| compound | space group | case | theory | result |
|---|---|---|---|---|
| Co4AsSb3 | Pmm2 | P substituting for As, 1 in 4 | r2SCAN | a-axis length 3.756 angstrom; unit-cell edge length b 5.135 angstrom; unit-cell edge length c 6.505 angstrom; average nearest-neighbor distance at the 6-coordinate dopant site 2.312 angstrom; relative variation of the volume per atom -0.633 % |
| Au2GeSb | R-3m | - | r2SCAN | a-axis length 3.961 angstrom; unit-cell edge length c 18.65 angstrom |